{"formula": "bare cubic TaN(100), distorted", "case": "reaction BuSH → SH* + C4H9* (BuSH = butanethiol), 1.54 nm² surface unit cell", "xc": "r2SCAN+rVV10", "remark": "its electronic state is in doubt; the ideal slab's distortion is peculiar to this cell", "C–S separation at the saddle point for the bond that breaks [angstrom]": 2.39, "lower bound for the imaginary normal-mode frequency of the first-order saddle point [cm^-1]": 370}
{"formula": "TiN(111) surface with 1 ML of F at the lattice positions of the next N layer", "case": "reaction F* + HfCp(NMe2)3 → NMe2* + Hf(C5H5)F(NMe2)2 (HfCp(NMe2)3 = (cyclopentadienyl)tris(dimethylamido)hafnium), 0.93 nm² surface unit cell", "xc": "RPBE//r2SCAN+rVV10", "remark": "not checked against measurements", "reaction energy to the adsorbed products, relative to the separated reactants [eV]": 1.54, "overall reaction energy, separated reactants to separated products [eV]": 1.00, "gaseous product desorption energy [eV]": -0.54}
{"formula": "a-SiO2 with a surface OH coverage of 4.1 per nm²", "case": "tris(tert-butoxy)(hydroxy)silane adsorbed on a full inhibitor layer of (dimethylamino)trimethylsilane (bound by SiMe3(NMe2) + H* → SiC3H9* + C2H7N; 2.8 per nm²), A = 1.45 nm², P = 10 Pa", "xc": "transition-state theory on r2SCAN+rVV10", "remark": "not checked against measurements; one patch of a glass that a learned potential made; the slab has a lower form; with estimated vibrations", "log10 of the equilibrium fractional coverage of the molecular (non-dissociated) precursor state at 250 °C, ignoring its reactions": -9.5}
{"formula": "clean molybdenum (110) surface", "case": "bis(acetylacetonato)dicarbonylruthenium adsorbed, 1.54 nm² surface unit cell", "xc": "optB88-vdW//r2SCAN+rVV10", "remark": "not checked against measurements; the adsorbed molecule has a nearly broken bond", "ΔE_ads for the molecularly adsorbed state (negative = stable) [eV]": -4.71}
{"formula": "a-HfO2 with a surface OH coverage of 6.7 per nm²", "case": "reaction O-H* + GaCl3 → O-GaCl2* + HCl at a full inhibitor layer of aniline (bound by aniline + OH* → C6H6N* + H2O; 4.2 per nm²), 1.19 nm² surface unit cell", "xc": "r2SCAN+rVV10", "remark": "one patch of a glass that a learned potential made", "interatomic distance between the reacting hydrogen and chlorine atoms at the transition state [angstrom]": 1.33, "interatomic distance between the reacting gallium and oxygen atoms at the transition state [angstrom]": 1.94, "interatomic distance between the reacting oxygen and hydrogen atoms at the transition state [angstrom]": 1.82, "interatomic distance between the reacting gallium and chlorine atoms at the transition state [angstrom]": 2.70}
{"formula": "disordered RuO2 layer on Ru(0001), with 3.8 OH per nm² (a model of ruthenium's native oxide)", "case": "reaction Ru(chd)(CO)3 → Ru(chd)(CO)2* + CO (Ru(chd)(CO)3 = tricarbonyl(1,3-cyclohexadiene)ruthenium), 1.57 nm² surface unit cell", "xc": "optB88-vdW//r2SCAN+rVV10", "remark": "not checked against measurements; its electronic state is in doubt; one patch of a glass that a learned potential made; other bonds change too", "reaction energy to the adsorbed products, relative to the separated reactants [eV]": -0.31, "overall reaction energy, separated reactants to separated products [eV]": -0.15, "gaseous product desorption energy [eV]": 0.16}
{"formula": "clean copper (111) surface", "case": "triisobutylaluminium adsorbed on a full inhibitor layer of aniline (bound by aniline → C6H6N* + ½ H2; 5.4 per nm²), less one molecule per cell,, 1.48 nm² surface unit cell", "xc": "r2SCAN+rVV10", "remark": "not checked against measurements", "ΔE_ads for the molecularly adsorbed state (negative = stable) [eV]": -0.66}
{"formula": "clean tungsten (110) surface", "case": "reaction MoF6 → MoF5* + F* at a full inhibitor layer of aniline (bound by aniline → C6H6N* + ½ H2; 2.7 per nm²), less one molecule per cell,, A = 1.48 nm², P = 10 Pa", "xc": "transition-state theory on r2SCAN+rVV10", "remark": "not checked against measurements; an unconfirmed saddle; the product can fall back, so it assumes a further step that takes 1 s; with estimated vibrations", "log₁₀ of the net reaction rate per surface site (s⁻¹) at 250 °C, side reactions ignored": 0.2, "log₁₀ of the net reaction rate per surface site (s⁻¹) at 400 °C, side reactions ignored": 0.2, "log₁₀ of the net reaction rate per surface site (s⁻¹) at 550 °C, side reactions ignored": 0.1}
{"formula": "bare Ru(0001)", "case": "reaction C6H18NSi2* + H2 → SiMe3(NHSiMe3) + H* at a full inhibitor layer of hexamethyldisilazane (bound by SiMe3(NHSiMe3) → Si2C6H18N* + ½ H2; 1.9 per nm²), 1.57 nm² cell", "xc": "optB88-vdW//r2SCAN+rVV10", "remark": "r2SCAN+rVV10 missed its lab check on layers' densities and losses", "reaction energy to the adsorbed products, relative to the separated reactants [eV]": -0.57, "overall reaction energy, separated reactants to separated products [eV]": 0.70, "gaseous product desorption energy [eV]": 1.27}
{"formula": "native oxide of molybdenum, modeled as amorphous MoO3 with 4.1 OH per nm²", "case": "reaction O-[C4H12NSi]* + MoO2Cl2 → O-MoO2Cl* + [C4H12NSi]Cl at a full inhibitor layer of bis(dimethylamino)dimethylsilane (bound by SiMe2(NMe2)2 + H* → SiC4H12N* + C2H7N; 2.0 per nm²), less one molecule per cell,, A = 1.46 nm², P = 10 Pa", "xc": "transition-state theory on r2SCAN+rVV10", "remark": "not checked against measurements; one patch of a glass that a learned potential made; with estimated vibrations", "log₁₀ of the net reaction rate per surface site (s⁻¹) at 250 °C, side reactions ignored": -7.2, "log₁₀ of the net reaction rate per surface site (s⁻¹) at 400 °C, side reactions ignored": -5.7, "log₁₀ of the net reaction rate per surface site (s⁻¹) at 550 °C, side reactions ignored": -4.7}
{"formula": "a-InGaZnO4 with a surface OH coverage of 6.9 per nm²", "case": "reaction [C6H6N]* + Ru(tmm)(CO)3 → [C6H6N]Ru(tmm)(CO)2* + CO (Ru(tmm)(CO)3 = tricarbonyl(trimethylenemethane)ruthenium) at a full inhibitor layer of aniline (bound by aniline + OH* → C6H6N* + H2O; 4.3 per nm²), 1.16 nm² surface unit cell", "xc": "optB88-vdW//r2SCAN+rVV10", "remark": "not checked against measurements; from a constrained structure, not a true saddle; one patch of a glass that a learned potential made; the slab has a lower form", "E_TS − E(separated reactants) [eV]": 3.17, "transition-state energy relative to the adsorbed state [eV]": 3.90}
{"formula": "amorphous WO3 with an OH density of 4.1 nm⁻², as a model of native W oxide", "case": "reaction O-H* + Ru(PhEt)(Et-chd) → O-Ru(Et-chd)(PhEt·H)* (Ru(PhEt)(Et-chd) = (1-ethyl-1,4-cyclohexadiene)(ethylbenzene)ruthenium), A = 1.46 nm², P = 10 Pa", "xc": "transition-state theory on HSE06-D3(BJ)//r2SCAN+rVV10", "remark": "r2SCAN+rVV10 missed its lab check on sticking probabilities; a lower path may exist; an electron probably moves on adsorption; crowded by its periodic images; its electronic state is in doubt; one patch of a glass that a learned potential made; the adsorbed molecule is an ion; the path runs on past a lower product; the product can fall back, so it assumes a further step that takes 1 s; with estimated vibrations", "log₁₀ of the net reaction rate per surface site (s⁻¹) at 150 °C, side reactions ignored": -5.0, "log₁₀ of the net reaction rate per surface site (s⁻¹) at 250 °C, side reactions ignored": -4.2, "log₁₀ of the net reaction rate per surface site (s⁻¹) at 350 °C, side reactions ignored": -4.4, "log₁₀ of the net reaction rate per surface site (s⁻¹) at 450 °C, side reactions ignored": -5.7}
{"formula": "clean cobalt (0001) surface", "case": "reaction MoCl5 → MoCl5* (between the inhibitors) at a full inhibitor layer of butylphosphonic acid (bound by BuPO3H2 → PC4H10O3* + ½ H2; 5.4 per nm²), less one molecule per cell,, A = 1.47 nm², P = 10 Pa", "xc": "transition-state theory on r2SCAN+rVV10", "remark": "not checked against measurements; each molecule is taken to wait as the bound ion; from a constrained structure, not a true saddle; the adsorbed precursor is ionized, so this holds only at about one per cell; the inhibitors move aside, over an unknown barrier; the product can fall back, so it assumes a further step that takes 1 s; the top may be a constrained point on the way into the layer; with estimated vibrations", "log₁₀ of the net reaction rate per surface site (s⁻¹) at 250 °C, side reactions ignored": 1.4, "log₁₀ of the net reaction rate per surface site (s⁻¹) at 400 °C, side reactions ignored": -0.3, "log₁₀ of the net reaction rate per surface site (s⁻¹) at 550 °C, side reactions ignored": -2.8}
{"formula": "amorphous Al2O3 slab terminated by 7.2 F per nm²", "case": "reaction [C6H6N]H* + Hf(NMe2)4 → [C6H6N]Hf(NMe2)3* + HNMe2 (Hf(NMe2)4 = tetrakis(dimethylamido)hafnium) at a full inhibitor layer of aniline (bound by aniline → aniline*; 0.9 per nm²), A = 1.11 nm², P = 10 Pa", "xc": "transition-state theory on r2SCAN+rVV10", "remark": "not checked against measurements; an unconfirmed saddle; one patch of a glass that a learned potential made; the slab has a lower form; with estimated vibrations", "log₁₀ of the net reaction rate per surface site (s⁻¹) at 150 °C, side reactions ignored": 4.1, "log₁₀ of the net reaction rate per surface site (s⁻¹) at 250 °C, side reactions ignored": 4.0, "log₁₀ of the net reaction rate per surface site (s⁻¹) at 350 °C, side reactions ignored": 3.2}
{"formula": "hydrogen-passivated Si0.5Ge0.5(100)-(2×1) surface with a single H on every dimer atom", "case": "reaction Si-H* + Ru(dmbd)(CO)3 → Si-Ru(CO)3(dmbd·H)* (Ru(dmbd)(CO)3 = tricarbonyl(2,3-dimethylbutadiene)ruthenium), A = 1.22 nm², P = 10 Pa", "xc": "transition-state theory on ωB97M-V//r2SCAN+rVV10", "remark": "r2SCAN+rVV10 missed its lab check on sticking probabilities; one random arrangement of the alloy; the saddle may be that of another motion; with estimated vibrations", "log k (base 10, k in s⁻¹) for the surface reaction from the adsorbed state at 250 °C": -2.3}
{"formula": "clean platinum (111) surface", "case": "reaction Ru(dmpd)2 → Ru(dmpd)* + dmpd* (Ru(dmpd)2 = bis(2,4-dimethylpentadienyl)ruthenium), 1.07 nm² surface unit cell", "xc": "rev-vdW-DF2//r2SCAN+rVV10", "remark": "r2SCAN+rVV10 missed its lab check on barriers; a higher saddle may lie on the way; an unconfirmed saddle; its electronic state is in doubt; the adsorbed molecule has a nearly broken bond", "transition-state energy relative to the adsorbed state [eV]": 1.63}